Simulation summary

crystal	symmetry	functional	result
Co2NiP	I-4	r2SCAN meta-GGA	average Bader charge of Co 0.24 e; average Bader charge of Ni 0.03 e; average Bader charge of P -0.51 e
SrCu3O4	Pm-3n	r2SCAN+U	average Bader charge of Sr 1.57 e; average Bader charge of Cu 1.03 e; average Bader charge of O -1.17 e
B4Ba2Rh5	Fmmm	r2SCAN meta-GGA	average Bader charge of Ba 1.24 e; average Bader charge of Rh -0.38 e; average Bader charge of B -0.15 e
SrCaBiCmO6	P-1	r2SCAN meta-GGA	average Bader charge of Sr 1.61 e; average Bader charge of Ca 1.61 e; average Bader charge of Bi 2.55 e; average Bader charge of Cm 2.10 e; average Bader charge of O -1.31 e
CaMg6Ni6	Immm	r2SCAN meta-GGA	average Bader charge of Ca 1.25 e; average Bader charge of Mg 1.42 e; average Bader charge of Ni -1.63 e
ScHf5N3	C2/m	r2SCAN meta-GGA	average Bader charge of Sc 1.49 e; average Bader charge of Hf 0.92 e; average Bader charge of N -2.04 e
Br6CdPbSn	P42nm	r2SCAN+rVV10	average Bader charge of Pb 1.22 e; average Bader charge of Cd 1.11 e; average Bader charge of Sn 1.23 e; average Bader charge of Br -0.59 e
Li2PbTe4Th	P2/m	r2SCAN+rVV10	average Bader charge of Li 0.91 e; average Bader charge of Pb 0.77 e; average Bader charge of Th 2.04 e; average Bader charge of Te -1.16 e